DFT-r2SCAN run on Hf2CO [R-3m] finished: crystallographic density Dx = 13.09 g/cc, decomposition energy ΔEd (compound minus competing phases) = 118 meV atom⁻¹, E_coh = 7.68 eV per atom, DOS(EF) = 0.22 per eV per atom
DFT-HSE06 run on Sc₂Ti₂O₇ [No. 12] finished: calculated smallest valence-to-conduction band separation at the same k-point = 5.58 eV
r²SCAN+U run on Na₄CuO₃ [No. 9] (remark: without scattering by spins) finished: BTE-calculated LTC along the a axis at 300 K using r2SCAN+U = 1.04 W/(m K), b-axis κL at 300 K from the phonon BTE with r2SCAN+U = 1.17 W/(m K), c-axis lattice thermal conductivity at 300 K from the Boltzmann transport equation with r2SCAN+U = 1.25 W/(m K), largest principal value of the r2SCAN+U BTE lattice thermal conductivity tensor at 300 K = 1.27 W/(m K), κl,avg (300 K, isotopically pure, BTE, r²SCAN+U) = 1.16 W/(m K)
r²SCAN+rVV10 run on Pd₇InAs₂ [No. 139] finished: calculated bandgap energy = 0.00 eV
DFT-r2SCAN run on HfZr₄N₄ [No. 12] finished: modulus of rigidity (G) = 115 GPa, elastic modulus = 294 GPa
anisotropic Eliashberg theory in r²SCAN run on La₄Zn₂O [No. 139] finished: anisotropic Migdal–Eliashberg critical temperature Tc (r²SCAN, SOC-corrected where applicable) = 0.0 K
r²SCAN+rVV10 run on ordered GaSb₀.₇₅As₀.₂₅ [No. 160] finished: V/N = 27.0 Å³ per atom
DFT-r2SCAN run on Nd₂Zn₂Ga₃ [No. 63] finished: crystallographic density Dx = 7.19 g/cc, decomposition energy ΔEd (compound minus competing phases) = 17 meV atom⁻¹, DOS(EF) = 0.31 per eV per atom
Boltzmann equation in the hybrid HSE06 run on Gd2ZrO5 [Pnma], temperature: 300 finished: average fractional linewidth Γ/ω at T = 300 K from the HSE06 phonon BTE = 2.79 %, relative weight of the Wigner coherence term in κ_lat at 300 K (BTE with the HSE06 hybrid functional) = 10.22 %
r²SCAN+rVV10 run on NaBaSn2 [Pnma] finished: crystallographic density Dx = 4.83 g/cc, decomposition energy ΔEd (compound minus competing phases) = -20 meV atom⁻¹, E_coh = 3.18 eV per atom, DOS(EF) = 0.25 per eV per atom
HSE06+D3 run on Sr₂SCl₂ [No. 164], temperature: 300 finished: lattice thermal conductivity along the c axis at 300 K (BTE, HSE06) = 1.85 W/(m K)
DFT-r2SCAN run on TiN finished: compression modulus = 298 GPa; vs experiment: bulk modulus 325 GPa (cubic)
DFT-HSE06 run on Ca₂YNbO₆ [No. 14] finished: calculated smallest valence-to-conduction band separation at the same k-point = 5.18 eV, crystallographic density Dx = 4.57 g/cc, decomposition energy ΔEd (compound minus competing phases) = 11 meV atom⁻¹
Boltzmann equation in r²SCAN run on ordered Mg₀.₂₅Cd₀.₇₅S [No. 121], temperature: 300 finished: r2SCAN BTE lattice thermal conductivity at 300 K, averaged over x, y and z = 8.28 W/(m K), lattice thermal conductivity along the least conductive direction at 300 K (r2SCAN) = 7.94 W/(m K), highest-to-lowest directional ratio of lattice thermal conductivity κl at 300 K obtained by solving the BTE with r2SCAN force constants = 1.06, r2SCAN BTE mode-averaged phonon linewidth normalized by frequency at 300 K = 1.35 %, off-diagonal share of the lattice thermal conductivity at 300 K from r2SCAN Boltzmann transport = 1.21 %
DFT-r2SCAN run on Bi2MnScO6 [P-1] finished: crystallographic density Dx = 8.11 g/cc, decomposition energy ΔEd (compound minus competing phases) = 62 meV atom⁻¹, E_coh = 4.96 eV per atom
DFT-r2SCAN run on AgCuCdSiTe₄ [No. 82] finished: EPC constant λ at a p-type doping level of 0.05 holes/atom (r2SCAN) = 0.228, logarithmic average frequency of the Eliashberg function α²F(ω) from r2SCAN with 0.05 doped holes per atom = 8.6 meV, Tc (anisotropic, r2SCAN, 0.05 holes/atom) = 0.0 K, r2SCAN Tc for p-type doping of 0.05 holes per atom = 0.0 K
r²SCAN+rVV10 run on Y₆FeSb₂ [No. 189] finished: modulus of rigidity (G) = 33 GPa, elastic modulus = 84 GPa
DFT-r2SCAN run on Nb₈GaC₄ [No. 12] finished: modulus of rigidity (G) = 83 GPa, elastic modulus = 219 GPa
DFT-r2SCAN run on LaHgAl [C2/m] finished: E_f = -0.56 eV per atom
DFT-r2SCAN run on Rb₂Cr₃Te₆ [No. 12] finished: compression modulus = 29 GPa
r²SCAN+rVV10 run on Li₂ZnSiTe₄ [No. 121] finished: E_f = -0.59 eV per atom
r²SCAN+U run on Mg₂Ni₃O₅ [No. 71] finished: net magnetic moment μ = 0.00 μ_B/atom
r²SCAN+rVV10 run on HgZn₂S₃ [No. 43] finished: crystallographic density Dx = 5.59 g/cc, decomposition energy ΔEd (compound minus competing phases) = 22 meV atom⁻¹, E_coh = 2.93 eV per atom
optB86b-vdW run on Cu₈Si [No. 139] finished: crystallographic density Dx = 8.41 g/cc, decomposition energy ΔEd (compound minus competing phases) = 7 meV atom⁻¹, DOS(EF) = 0.30 per eV per atom
Boltzmann equation in the hybrid HSE06+D3 run on SrPbO₂ [No. 11], temperature: 300 (remark: relaxed again to a c axis 8% shorter than its try's) finished: average κL at 300 K (HSE06, BTE) = 4.54 W/(m K), κL along the lowest-κ direction at 300 K (HSE06, BTE) = 1.42 W/(m K), ratio of maximum to minimum directional lattice thermal conductivity at 300 K from the Boltzmann transport equation with HSE06 = 5.79, average fractional linewidth Γ/ω at T = 300 K from the HSE06 phonon BTE = 3.08 %, relative weight of the Wigner coherence term in κ_lat at 300 K (BTE with the HSE06 hybrid functional) = 3.97 %
DFT-r2SCAN run on Ti₆Ni₇ [No. 166] finished: mean imaginary relative permittivity ε″ due to interband transitions in the 800–2500 nm range = 60.9, spectrally averaged (700–1350 nm) volume-normalised absorption of a small nanosphere in water = 3.5 μm² per μm³, spectrally averaged (400–700 nm) volume-normalised absorption of a small nanosphere in water = 12.5 μm² per μm³
r²SCAN+rVV10 run on PbBi2S4 [Pnma], (100) surface finished: surface energy γ = 0.38 J/m2
DFT-r2SCAN run on CuMgInTe₃ [No. 8] finished: r2SCAN high-frequency relative permittivity = 8.46
HSE06+D3 run on α-Tb₂S₃ (remark: 4f levels left out) finished: calculated bandgap energy = 1.15 eV
r²SCAN+U with the gap of HSE06, with independent particles run on YCu₃O₂(SeO₃)₂Cl [No. 59] finished: 193 nm k value of the film = 0.43, film n at 193 nm = 2.20
DFT-r2SCAN run on LaPdCuSi₂ [No. 119] finished: net magnetic moment μ = 0.00 μ_B/atom
DFT-r2SCAN run on La₂O₂Te [No. 139] finished: crystallographic density Dx = 6.47 g/cc, decomposition energy ΔEd (compound minus competing phases) = -220 meV atom⁻¹, E_coh = 6.46 eV per atom